r2SCAN+rVV10 predicts that the etch step *NH + HF(g) → F (on 1 Zr) + *NH-H (HF splitting its H-F bond; once the site has reacted with 1 HF) on bare ZrN(100) (1.36 nm² cell) has a Bader charge of the reacting Zr atom at the transition state of 1.90 e, a Bader charge of the reacting N atom at the transition state of -1.63 e, a Bader charge of the reacting F atom at the transition state of -0.78 e and a Bader charge of the reacting H atom at the transition state of 0.70 e.